DFT results

crystal, system, functional, remark, ⁷¹Ga quadrupole coupling C_Q (eQV_zz/h) [MHz]
"a-InGaZnO4 (low density, 4.75 g/cc)", "Ga atom (bonded to 4 O; 3.69 Å from the defect) at an O vacancy (charge +2; the missing O was bonded to 1 In and 2 Ga; nearest metals In at 2.5 Å, Ga at 2.6 Å, Ga at 2.8 Å, Zn at 3.3 Å and Zn at 3.3 Å)", LAK on r2SCAN geometries, "such values missed their lab check; a learned potential made the glass; the sign means little, as η is near 1", 11.6